{"formula": "Ir(hfac)(CO)2 adsorbed on Ir(111) precovered with 15.5 Zn per nm²", "case": "1.61 nm² cell, hfac: hexafluoroacetylacetonate", "xc": "rev-vdW-DF2", "remark": "this method missed its lab check on clean surfaces; it binds differently on the clean surface", "change in adsorption energy relative to the clean surface (positive = weaker binding) [eV]": 1.75}
{"formula": "a regular Si-O bond near the interface of amorphous Y2O3 on amorphous SiO2", "case": "0.7 Å into the amorphous SiO2 from interface 1, total charge 0, reaction: among the atoms of Si-O + a free H atom, a step that breaks Y-O, Y-O and Si-O and forms Y-O, Y-O, Y-O and O-H", "xc": "r²SCAN", "remark": "one path at one site in one model; an end point may not be fully relaxed; may include a change elsewhere in the stack; not checked against measurements", "E_init relative to the isolated neutral site and a free H atom [eV]": 0.10, "ΔE_FS vs. the neutral site and an isolated H atom [eV]": -0.41}
{"formula": "trimethylsilylated α-cristobalite SiO2(101) with 2.4 OSiMe3 and 2.4 OH per nm²", "case": "etch step (*O)Si(CH3)3 + HF(g) + NH3(g) → *OH + NH3(g) + SiF(CH3)3(g) (HF breaking the last Si-O back bond, with NH3 as the proton's relay), 1.63 nm² slab cell", "xc": "rev-vdW-DF2//r2SCAN+rVV10", "remark": "r2SCAN+rVV10 missed its lab check on barriers", "intrinsic barrier from the adsorbed state [eV]": 1.16, "TS energy relative to separated reactants [eV]": -0.32, "reverse barrier from the adsorbed products [eV]": 1.21, "overall activation energy with desorption included, taken as the largest climb from any state to a later one [eV]": 1.16}
{"formula": "Si(100)-(2×1):H,NH2 with one of each on every dimer and all NH2 along the same edge of the row", "case": "surface Si atom (bonded to N and 2 Si, and to O of the adsorbate; 1.6 Å below the adsorbate-free surface's top heavy atom) beside reacted HCOOH (inserted into a surface Si-Si bond), 0.85 nm⁻² coverage", "xc": "r2SCAN ΔSCF on r2SCAN+rVV10 geometries", "remark": "other products may be lower", "binding energy E_b of the silicon 2p3/2 level with respect to the vacuum level of the surface without adsorbates (calibrated to one measured line) [eV]": 104.62, "Si 2p3/2 core-level shift with respect to the substrate line [eV]": 1.38, "initial-state contribution to the Si 2p3/2 core-level shift relative to the substrate peak [eV]": 0.68, "relaxation contribution to the Si 2p3/2 chemical shift with respect to the substrate peak [eV]": 0.70}